Simulation summary

* Mg3SSe2 in P3m1, -1.5% uniaxial strain along [11-20]: PBE energy relative to the unstrained cell 0.926 meV/atom, uniaxial stress, positive in tension -0.764 GPa
* Hf5S2Se8 in P-3m1, +1.5% biaxial strain in the (0001) plane: HSE06@PBE calculated smallest direct gap 2.147 eV
* As$_2$Ga$_6$P$_3$Sb in Cm: PBE hole mass (harmonic mean over directions) 0.131 m_e
* HfSSe in P3m1, [0001]–[1$\bar{1}$00] shear strain: +1.5%: HSE06@PBE calculated band gap 1.32 eV
* ordered AgI$_{0.5}$Br$_{0.5}$ in Imm2: GFN1-xTB (tight binding) energy relative to the P4/nmm order -5.650 meV/atom
* In$_7$Te$_{10}$ in R32, under biaxial strain of +2.4% in the (11$\bar{2}$0) plane, other dimensions fixed: HSE06@PBE calculated smallest direct gap 1.719 eV
* C$_2$MoSi in P6$_3$mc, +1% isotropic strain within the (0001) plane: PBE strain normal to the (0001) plane -0.539 %
* ordered Cd$_{0.8}$Hg$_{0.2}$Se in P3m1: r²SCAN volume 29.1 Å³/atom
* ordered SrZr$_{0.5}$Ti$_{0.5}$O$_3$ in P4mm: MACE-MPA-0 (machine-learned potential) energy relative to the Pmm2 structure 5.75 meV/atom
* TiMo in Cmmm: WC density of states within about 0.2 eV of the Fermi level 1.165 states/eV per atom, mean Fermi velocity 4.554 10⁵ m/s
* ordered InP$_{0.25}$Sb$_{0.75}$ in P$\bar{4}$m2: PBEsol formation energy -0.08 eV/atom
* CHf in P3m1: HSEsol calculated band gap 0.00 eV
* Se in C2/m: PBE+rVV10L (remark: doubtful: the k-mesh, or the interpolation on it, may be too coarse) density of states within about 0.2 eV of the Fermi level 0.150 states/eV per atom
* HgSn$_2$ in Fm$\bar{3}$m: PBE formation energy 0.14 eV/atom
* B$_2$Mn in P6/mmm: PBEsol (remark: not the ground state) density 5.730 g/cm³, mean distance to the nearest neighbour 1.894 Å, lattice constant a 2.976 Å, lattice constant c 2.892 Å, mean distance from the Mn site to its 12 nearest neighbours 2.246 Å [measured: density 5.3 g/cm³, a = 3.007, c = 3.037 Å (AlB2 type)]
* Ag$_2$Sn$_2$SrZr in R3m, under biaxial strain of +1.6% in the (0001) plane, other dimensions fixed: PBEsol mean distance to the nearest neighbour 2.810 Å, shortest distance from Sr to its first shell of neighbours 3.016 Å, longest distance from Sr to its first shell of neighbours 3.509 Å